DFT results

DD-PBE0 on HSE06 geometries gives the point defect Mn_{Ga} in GaN (charge 0, spin 2, about C3v symmetry, nucleus: Ga with 4 N at 1.94 to 1.97 Å, 3.17 Å from the atom with the most spin, mean of 3 alike) a CQ(⁶⁹Ga) of 7.75 MHz and a Voronoi atomic spin population ρ of 0.009 electrons.